When Sr$_{2}$ZnSe$_{2}$F$_{2}$ (space group P$\bar{4}$m2) is calculated with DFT-LDA, the lowest optical phonon at the zone centre (negative if imaginary) is 86.72 cm⁻¹.

When Ca$_{2}$NbO$_{4}$ (space group I4/mmm) is calculated with r2SCAN+rVV10, the energy of formation is -3.05 eV/atom.

When InAl3N3As (space group Pm) (at 4 GPa) is calculated with r2SCAN meta-GGA, the longest distance from In to its first shell of neighbours is 2.497 Å and the change in volume is -2.697 %.

We ran r2SCAN+D3(BJ)-ATM+SOC on In$_{2}$Al$_{2}$GaP$_{4}$As (space group Imm2) and found that its energy of formation is -0.52 eV/atom.

We ran SG4 on In4PAsBi2 (space group P-42m) (on the lattice of In4PAsSb2) and found that its density of states within about 0.2 eV of the Fermi level is 0.039 states/eV per atom.

We ran PET-OMat-S (machine-learned potential) on VTaNb (space group I4mm) and found that its elastic constant C11 is 223.1 GPa, its elastic constant C12 is 147.8 GPa, its elastic constant C13 is 149.5 GPa, its elastic constant C33 is 223.7 GPa and its elastic constant C44 is -2.02 GPa.

When Rb$_{2}$GeSeTe (space group P2$_{1}$/m) is calculated with GGA-PBEsol, the volume is 38.3 Å³/atom.

We ran PET-MAD-S 1.6 (machine-learned potential) on Ge$_{7}$Sn$_{3}$ (space group Imm2) and found that its energy of formation is 0.04 eV/atom.

When CdNbCu$_{4}$ (space group F$\bar{4}$3m) is calculated with r2SCAN-L, the density of states within about 0.2 eV of the Fermi level is 0.894 states/eV per atom.

When Mg2AgZn2Hg (space group C2/m) (+2.25% biaxial strain in the (001) plane, other dimensions held) is calculated with HSE06 hybrid DFT (remark: doubtful), the energy relative to the unstrained cell is 9.193 meV/atom.

We ran GGA-PBEsol on Cs4TeSe (space group P4/mmm) and found that its bulk modulus is 12 GPa.

We ran r2SCAN meta-GGA on B2PSb (space group R3m) (+1.5% uniaxial strain along [0001], other dimensions held) and found that its calculated smallest direct gap is 1.206 eV.

When Ba$_{2}$HfSe$_{4}$ (space group I4/mmm) is calculated with PBEsol+D3(BJ), the elastic Debye temperature is 224.2 K.

When NaO2F2 (space group C2/m) is calculated with AM05, the energy of formation is -1.11 eV/atom.

We ran HSE06 hybrid DFT on triclinic Mg2BeHgZn2Te3S3 (space group P1, #1) (remark: doubtful: it includes the strain energy of another functional's geometry) and found that its energy of mixing from Mg2BeHgZn2Te6 and Mg2BeHgZn2S6 in the C2 structure is 41.21 meV/atom.

When Cd2Pb3S3Se2 (space group Imm2) (on the lattice of Cd2Hg3S3Se2) is calculated with r2SCAN meta-GGA, the lowest optical phonon at the zone centre (negative if imaginary) is -83.63 cm⁻¹.